Simulation summary

crystal	symmetry	case	method	remark	result
VRuCoGa	F-43m	-	HSE06 hybrid DFT	-	electronic density of states near the Fermi level (within about 0.2 eV) 0.322 states/eV per atom; spin polarization P close to the Fermi level 99.88 %; maximum spin magnetic moment on a single atom 1.584 μB
Au₃Ag₂	No. 83	(110) facet, 13.5 Å thick layer	HSE06 hybrid DFT	-	electronic density of states near the Fermi level (within about 0.2 eV) 0.259 states/eV per atom
PtSn₂	No. 14	(010) facet, 13.1 Å thick layer	HSE06 hybrid DFT	-	electronic density of states near the Fermi level (within about 0.2 eV) 0.324 states/eV per atom
ScHfN₂	No. 123	(110) facet, 4.5 Å thick layer	DFT (PBEsol)	-	electronic density of states near the Fermi level (within about 0.2 eV) 0.355 states/eV per atom
BaY₂O₂	No. 139	(100) facet, 7.9 Å thick layer	DFT (PBEsol)	-	electronic density of states near the Fermi level (within about 0.2 eV) 0.841 states/eV per atom
Zr₂TiCu	-	(110)-oriented slab, film thickness ~11 Å	optB88-vdW	-	electronic density of states near the Fermi level (within about 0.2 eV) 1.266 states/eV per atom
SrAu2Zn2	I4/mmm	(100) surface, 6.3 Å film	DFT (PBEsol)	doubtful	electronic density of states near the Fermi level (within about 0.2 eV) 0.387 states/eV per atom
RuCo₂CuAl₄	No. 139	(100) facet, 9.8 Å thick layer	r2SCAN+rVV10	-	electronic density of states near the Fermi level (within about 0.2 eV) 0.357 states/eV per atom; spin polarization P close to the Fermi level -11.10 %; maximum spin magnetic moment on a single atom 1.318 μB
SrAgAl₂Si	No. 44	(010) facet, 6.6 Å thick layer	HSE12s	-	electronic density of states near the Fermi level (within about 0.2 eV) 0.348 states/eV per atom
Pt₇Ag₂	No. 162	-	DFT (PBEsol)	-	electronic density of states near the Fermi level (within about 0.2 eV) 1.173 states/eV per atom; Voigt–Reuss–Hill shear modulus 74.39 GPa; Young's modulus (Voigt–Reuss–Hill average) 202.7 GPa; elastic stiffness constant C11 384.8 GPa; elastic stiffness constant C12 188.6 GPa; elastic stiffness constant C13 174.3 GPa
ZrNiSi2	Cmcm	(100) surface, 9.2 Å film	r2SCAN meta-GGA	-	electronic density of states near the Fermi level (within about 0.2 eV) 0.446 states/eV per atom
Sc3Ru2Cu	P4/mmm	(110) surface, 9.1 Å film	r2SCAN+rVV10	doubtful	electronic density of states near the Fermi level (within about 0.2 eV) 0.641 states/eV per atom
Ru₂BiO₆	No. 162	(112̄0) facet, 5.2 Å thick layer	DFT (PBEsol)	-	electronic density of states near the Fermi level (within about 0.2 eV) 0.695 states/eV per atom
Ca₃Cu₄Si₂	No. 12	(010) facet, 8.0 Å thick layer	r2SCAN meta-GGA	-	electronic density of states near the Fermi level (within about 0.2 eV) 0.569 states/eV per atom
AuAsTe	No. 12	-	optB86b-vdW	-	electronic density of states near the Fermi level (within about 0.2 eV) 0.310 states/eV per atom
NpAs₂	No. 129	(100) facet, 3.9 Å thick layer	DFT (PBEsol)	-	electronic density of states near the Fermi level (within about 0.2 eV) 2.282 states/eV per atom; spin polarization P close to the Fermi level 91.54 %; maximum spin magnetic moment on a single atom 2.902 μB
Hf₂RuRh	No. 123	(110) facet, 9.1 Å thick layer	DFT (PBEsol)	-	electronic density of states near the Fermi level (within about 0.2 eV) 0.486 states/eV per atom
TeSe	P212121	(010) surface, 16.4 Å film	MVS	doubtful	electronic density of states near the Fermi level (within about 0.2 eV) 0.232 states/eV per atom
Hf₂Ge	No. 140	(101) facet, 4.1 Å thick layer	HSE06 hybrid DFT	-	electronic density of states near the Fermi level (within about 0.2 eV) 0.504 states/eV per atom
Pd₂Au₂AgCu₂	No. 12	(001) facet, 11.8 Å thick layer	HSE06 hybrid DFT	-	electronic density of states near the Fermi level (within about 0.2 eV) 0.224 states/eV per atom
HfAl	-	(110) film, about 12 Å thick, with Ta for the outermost Hf	rev-vdW-DF2	-	electronic density of states near the Fermi level (within about 0.2 eV) 0.689 states/eV per atom
V₄Cr₂Mn₃	No. 164	-	HSE06 hybrid DFT	-	electronic density of states near the Fermi level (within about 0.2 eV) 0.386 states/eV per atom
Hf₂S₃	No. 12	(010) facet, 15.9 Å thick layer	r2SCAN meta-GGA	-	electronic density of states near the Fermi level (within about 0.2 eV) 0.373 states/eV per atom
ZrGe	Pnma	(110) surface, 5.1 Å film	r2SCAN+D3(BJ)	-	electronic density of states near the Fermi level (within about 0.2 eV) 0.602 states/eV per atom